* MoZrSc2O8 in Cmmm, #65: r2SCAN meta-GGA calculated min. direct gap 1.97 eV
* AuNiCs2Br6 in I4/mmm, #139: HSE06 hybrid DFT calculated min. direct gap 1.03 eV, calculated E_gap with SO coupling 0.99 eV